With r²SCAN, we obtain for monoclinic intermetallic Cu3Zn2Ga (P2/c, no. 13) an energy of formation of -0.10 eV per atom.
Calculations on tetragonal TlAlTiSiO6 (I4_1/a, no. 88) with r²SCAN+U yield an energy of formation of -2.89 eV per atom.
With r²SCAN, we obtain for PdAs2 (Pa-3) an energy of formation of -0.35 eV per atom.
Calculations on trigonal intermetallic Ni2GaAl2 (P-3m1, no. 164) with r²SCAN yield an energy of formation of -0.58 eV per atom.